Calculated properties

| Formula | Symmetry | System | Functional | Remark | Result | experiment |
|---|---|---|---|---|---|---|
| WMoO6 | Pm | V substituting for W, 1 in 4 | optB88-vdW | doubtful | net spin moment of the cell 0.333 μB; largest spin moment on one atom 0.034 μB | - |
| CuPt-ordered In<sub>0.5</sub>Ga<sub>0.5</sub>As(11-20) | R3m, rhombohedral | 6.3 Å film | PBEsol+D3 | - | calculated smallest direct gap 0.724 eV | bulk In0.5Ga0.5As (alloy, F-43m): band gap = 0.81 eV |